crystal; case; functional; remark; result
Cu vacancy on Al-terminated C2/m CuAl(110); ideal cut, lowest-energy termination, cell with β = 125°; DFT (r2SCAN); "not checked against measurements; its lowest form is Al vacancy plus Al on Cu's site; a lower path may exist; a lower form of the defect may exist; may depend on the cell's size; this ideal face wouldn't be stable in equilibrium; the path runs obliquely to this direction"; "Vineyard attempt frequency (across [1-10]) 110 THz; magnitude of the saddle's imaginary frequency (across [1-10]) 1.0 THz"
Al_ad on Al-terminated P21/m AuAl(001); ideal cut, lowest-energy termination, cell with β = 92°; DFT (r2SCAN); "not checked against measurements; its lowest form is Al on Au's site plus Au adatom; may include the magnetism of the slab's underside; this ideal face wouldn't be stable in equilibrium"; "Vineyard attempt frequency (along [010]) 5.7 THz; magnitude of the saddle's imaginary frequency (along [010]) 1.3 THz"
the Si adatom on Si-terminated R-3m CaSi2(0001); ideal cut, lowest-energy termination; DFT (r2SCAN); "not checked against measurements; this ideal face wouldn't be stable in equilibrium"; "Vineyard attempt frequency 19 THz; magnitude of the saddle's imaginary frequency 4.3 THz"
the Rh adatom on Rh/Si-terminated B20 RhSi(100); ideal cut, lowest-energy termination; DFT (r2SCAN); "not checked against measurements; a lower path may exist"; "Vineyard attempt frequency (along the slower of two perpendicular surface axes) 5.0 THz; magnitude of the saddle's imaginary frequency (along the slower of two perpendicular surface axes) 2.2 THz"